Computed values

Substitutional Ga on the Si site in orthorhombic magnesium orthosilicate (space group Cmc2₁) (site fraction 1/6) was studied in SCAN, where its total magnetic moment per cell equals 0.990 μ_B and its maximum local spin moment equals 0.143 μ_B.
Within PBEsol, a neutral vacancy on the Mg sublattice (site 1 of 2) in orthorhombic Mg₃CdZn₂O₆ (space group C222) (supercell size: 48 atoms) is found to have a total magnetic moment per cell of 2 μ_B and a maximum local spin moment of 0.306 μ_B.
Substitutional Hf on the In site in chalcopyrite copper indium telluride (site fraction 1/8) was studied in N12 (remark: doubtful: the moment doesn't fit the electron count, so bands are partly filled on this k-mesh), where its total magnetic moment per cell equals 0.756 μ_B and its maximum local spin moment equals 0.255 μ_B.
Within r2SCAN+D4, substitutional F on the O site (site 2 of 4) in triclinic copper selenate (space group P1̄) (site fraction 1/24) is found to have a total magnetic moment per cell of 5 μ_B and a maximum local spin moment of 0.699 μ_B.
Within mBEEF, substitutional Mg on the Ga site in rhombohedral IGZO (space group R3m) (site fraction 1/4) is found to have a total magnetic moment per cell of 1 μ_B and a maximum local spin moment of 0.162 μ_B.
Within r2SCAN+rVV10, substitutional Cr on the Pt site in pyrite platinum pernitride (site fraction 1/8) (remark: doubtful: the moment doesn't fit the electron count, so bands are partly filled on this k-mesh) is found to have a total magnetic moment per cell of 2.931 μ_B and a maximum local spin moment of 2.925 μ_B.
Substitutional Ta on the W site (site 1 of 3) in hexagonal tungsten diselenide (space group P6̄m2) (site fraction 1/12) was studied in r2SCAN+rVV10 (remark: doubtful), where its total magnetic moment per cell equals 0.174 μ_B and its maximum local spin moment equals 0.038 μ_B.
Substitutional Bi on the Sn site in rhombohedral Na₃Sn₂F₆Cl (space group R3̄c) (site fraction 1/4) was studied in r2SCAN+rVV10 (remark: doubtful: the k-mesh, or the interpolation on it, may be too coarse), where its total magnetic moment per cell equals 0.500 μ_B and its maximum local spin moment equals 0.057 μ_B.
A neutral vacancy on the Ni sublattice (next to 8 Ni and 4 Sn) in tetragonal Ni₆InSn (space group P4/mmm) (supercell size: 32 atoms) was studied in r2SCAN (remark: doubtful), where its total magnetic moment per cell equals 4.237 μ_B.
Within r2SCAN, Pb substituting for Ir in Cs2KIrF6 (space group Fm-3m) (1 in 4) is found to have a total magnetic moment per cell of 1 μ_B and a maximum local spin moment of 0.328 μ_B.
Within AM05, substitutional Sb on the Se site (site 1 of 4) in trigonal ordered Mg₀.₂₅Cd₀.₇₅Se (space group P3m1) (site fraction 1/16) (remark: doubtful: the moment doesn't fit the electron count, so bands are partly filled on this k-mesh) is found to have a total magnetic moment per cell of 0.554 μ_B and a maximum local spin moment of 0.128 μ_B.
Within r2SCAN+rVV10, substitutional Bi on the Ca site in cubic calcium fluoride (space group Fm3̄m) (site fraction 1/8) is found to have a total magnetic moment per cell of 1 μ_B and a maximum local spin moment of 0.309 μ_B.
Substitutional Zr on the Ca site in monoclinic calcium tungstate (space group C2/c) (site fraction 1/4) was studied in AM05 (remark: doubtful: the moment doesn't fit the electron count, so bands are partly filled on this k-mesh), where its total magnetic moment per cell equals 1.114 μ_B and its maximum local spin moment equals 0.686 μ_B.
Substitutional In on the Mg site in bridgmanite (magnesium metasilicate) (space group Pnma) (site fraction 1/8) was studied in LDA, where its total magnetic moment per cell equals 0.905 μ_B and its maximum local spin moment equals 0.407 μ_B.
Within PBEsol, substitutional Pb on the Al site in trigonal InAlB₄N₆ (space group P3m1) (site fraction 1/4) (remark: doubtful) is found to have a total magnetic moment per cell of 0.135 μ_B and a maximum local spin moment of 0.062 μ_B.
Within r2SCAN+D3(BJ), substitutional Cs on the Ba site in orthorhombic Ba₂Se₃ (space group Cmc2₁) (site fraction 1/12) is found to have a total magnetic moment per cell of 1 μ_B and a maximum local spin moment of 0.178 μ_B.
A neutral vacancy on the N sublattice (next to 4 Al) in tetragonal AlBN₂ (space group P4̄m2) (supercell size: 32 atoms) was studied in r2SCAN, where its total magnetic moment per cell equals 0.999 μ_B and its maximum local spin moment equals 0.061 μ_B.
Within r2SCAN, substitutional Na on the Ba site (8-fold site) in monoclinic Ba₃Sn₂O₇ (space group P2/m) (site fraction 1/6) is found to have a total magnetic moment per cell of 1 μ_B and a maximum local spin moment of 0.276 μ_B.
Within vdW-DF2, Fe substituting for Si in tetragonal SiS2 (space group I-42d) (25% Fe) is found to have a total magnetic moment per cell of 3.936 μ_B and a maximum local spin moment of 2.818 μ_B.
Within r2SCAN+rVV10, substitutional Nb on the Al site (15-fold site) in triclinic Fe₃Al₂Si₃ (space group P1̄) (site fraction 1/8) is found to have a total magnetic moment per cell of 2 μ_B and a maximum local spin moment of 0.890 μ_B.
A neutral vacancy on the Li sublattice in rhombohedral LiF₂H (space group R3̄m) (supercell size: 32 atoms) was studied in r2SCAN, where its total magnetic moment per cell equals 1 μ_B and its maximum local spin moment equals 0.135 μ_B.
Within HISS, substitutional Ta on the Mo site in monoclinic Ca₂ScMoO₆ (space group C2/m) (site fraction 1/4) is found to have a total magnetic moment per cell of 3 μ_B and a maximum local spin moment of 0.620 μ_B.
Within PBEsol, substitutional Se on the Ag site in orthorhombic AgCNS (site fraction 1/8) is found to have a total magnetic moment per cell of 0.998 μ_B.
Within PBEsol, substitutional Br on the O site (3-fold site) in rhombohedral BaNiSe₂O₈ (space group R3̄) (site fraction 1/32) (remark: doubtful: the cell isn't fully relaxed) is found to have a total magnetic moment per cell of 9 μ_B and a maximum local spin moment of 1.603 μ_B.